Computed values

| formula | symmetry | system | functional | remark | surface energy [J/m²] |
|---|---|---|---|---|---|
| (10-10) TbYSb$_{2}$ surface | P-3m1 | - | r2SCAN+rVV10 | - | 1.02 |
| ScMg2Si2 | P4/mbm | (001) surface | DFT-r2SCAN | - | 0.93 |
| (001) chalcopyrite zinc germanium phosphide surface | - | - | DFT-r2SCAN | - | 1.00 |
| (221) FeSi-type osmium monosilicide surface | - | - | DFT-r2SCAN | may be polar | 2.54 |
| (02-21) Ba$_{2}$CaB$_{2}$N$_{4}$ surface | R-3m | - | DFT-r2SCAN | perhaps lowered by a distortion | 1.03 |
| (001) Rh$_{4}$GaGeAs$_{2}$ surface | Pm | - | r2SCAN+rVV10 | - | 1.83 |
| (10-10) Fe$_{2}$Al$_{5}$ surface | P6$_{3}$/mmc | - | DFT-r2SCAN | - | 1.66 |
| (10-1) Cs$_{3}$HgInTeS$_{3}$ surface | P2$_{1}$/c | - | DFT-r2SCAN | - | 0.14 |
| (421) Hf$_{2}$Ta$_{4}$Os$_{2}$Rh$_{5}$Sb$_{5}$Te$_{2}$ surface | C2 | - | DFT-r2SCAN | may be polar | 1.68 |
| TiCo6Ge6 | P6/mmm | (20-23) surface | DFT-r2SCAN | - | 1.71 |
| Zn2InNbN4 | Pm | (11-2) surface | r2SCAN+rVV10 | - | 1.43 |
| CuZnGaO$_{2}$(SO$_{4}$) | Cc | (010) surface | DFT-r2SCAN | - | 0.61 |
| (0001) Ra$_{3}$GaN$_{3}$ surface | P6$_{3}$/m | - | DFT-r2SCAN | - | 0.40 |
| (100) PbSiC$_{2}$ surface | I-42d | - | DFT-r2SCAN | may be polar | 1.84 |
| (001) TaNi surface | Pmma | - | DFT-r2SCAN | - | 2.46 |
| (170) TaMoB$_{3}$ surface | Cmcm | - | DFT-r2SCAN | - | 2.29 |
| (31-1) La$_{4}$YON$_{4}$ surface | Cm | - | r2SCAN+rVV10 | - | 1.22 |
| NaGdZn6V16O48 | P1 | (01-1) surface | DFT-r2SCAN | - | 0.61 |
| (110) Cd$_{2}$Be$_{3}$Se$_{4}$S surface | P1 | - | r2SCAN+rVV10 | - | 0.55 |
| (101) ordered Ga$_{0.5}$Al$_{0.5}$N surface | P-4m2 | - | DFT-r2SCAN | may be polar | 2.60 |
| (20-1) InGa$_{2}$S$_{4}$ surface | P1 | - | r2SCAN+rVV10 | perhaps lowered by a distortion | 0.54 |
| (021) LuScMg$_{4}$Rh$_{4}$ surface | Amm2 | - | DFT-r2SCAN | - | 1.30 |
| CsPtGa2 | R-3m | (0001) surface | DFT-r2SCAN | - | 0.35 |
| (021) TiNbAl$_{2}$ surface | Cmmm | - | DFT-r2SCAN | - | 1.92 |
| (21-31) Sc$_{3}$RhO$_{6}$ surface | R-3 | - | DFT-r2SCAN | may be polar | 1.60 |
| (11-22) SbTe$_{2}$ surface | P-3m1 | - | r2SCAN+D4 | perhaps lowered by a distortion | 0.21 |
| MoB4 | P63/mmc | (10-12) surface | r2SCAN+rVV10 | - | 3.57 |
| (102) Al$_{2}$SiSe surface | I-42d | - | DFT-r2SCAN | - | 0.83 |
| B5AsP4 | I-4 | (211) surface | r2SCAN+rVV10 | - | 2.41 |
| La2Te3O12 | C2/c | (010) surface | DFT-r2SCAN | - | 0.56 |
| (0001) Os$_{2}$Si surface | P-3m1 | - | r2SCAN+rVV10 | - | 2.49 |
| Si27As4 | I-43m | (111) surface | DFT-r2SCAN | may be polar | 1.52 |